otherwise clean silicon (001)-(2×1) surface, reaction CH2* → CH* + H* (decomposition of an adsorbed fragment; the group's H moves to a surface Si atom that is bonded to its site) bridging neighbouring atoms of two dimers in one row (Si and Si), cell cross-section 2.36 nm² parallel to the surface / transition-state theory on rev-vdW-DF2//r²SCAN+rVV10 (remark: r2SCAN+rVV10 missed its lab check on barriers; a state with two lone dangling bonds may have a lower, spin-polarized form) / log10 of the rate constant of crossing the barrier in s⁻¹ (400 °C): 1.1 / log10 of the rate constant of crossing the barrier in s⁻¹ (600 °C): 3.9 / log10 of the rate constant of crossing the barrier in s⁻¹ (800 °C): 5.7 / log10 of the rate constant of crossing the barrier in s⁻¹ (1000 °C): 6.9